Hf2RhAu (No. 123)
functional: rMGGAC
D(E) averaged from about 0.2 eV below to about 0.2 eV above E_F: 0.827 states/eV per atom
mean magnitude of the group velocity on the Fermi surface: 4.585 10⁵ m/s

MgV2S4 (No. 12)
functional: HSE06
remark: doubtful: a missing or small moment may come from starting with too little spin, or none
D(E) averaged from about 0.2 eV below to about 0.2 eV above E_F: 0.212 states/eV per atom

indium(II) telluride (No. 225), +1.2% biaxial strain in the (111) plane
functional: rSCAN
D(E) averaged from about 0.2 eV below to about 0.2 eV above E_F: 0.491 states/eV per atom
mean magnitude of the group velocity on the Fermi surface: 9.273 10⁵ m/s
ΔE vs. the undeformed cell: 1.731 meV/atom
average of the two in-plane principal stresses (tension taken as positive): 0.738 GPa

ZrRuZn2 (No. 123)
functional: vdW-DF-cx
D(E) averaged from about 0.2 eV below to about 0.2 eV above E_F: 0.589 states/eV per atom
mean magnitude of the group velocity on the Fermi surface: 4.851 10⁵ m/s